* bare Mo(110) versus dried amorphous SiO2, with strained, exposed Si and 1.4 free OH per nm², initial uptake of MoCl5 after the inhibitor aniline (100 Pa; a full layer wherever it stays), precursor at 10 Pa: transition-state theory on rev-vdW-DF2//r²SCAN+rVV10 (no better than guessing on published processes) (remark: this method missed its lab check on sticking probabilities; first steps on ideal surfaces, not a film's selectivity; one patch of a glass that a learned potential made; the slab has a lower form; this approach missed its lab check on selectivity; uptake on dried SiO2 is rough) log10 of the uptake rate on Mo(110) over that on dried SiO2 (400 °C) -3.4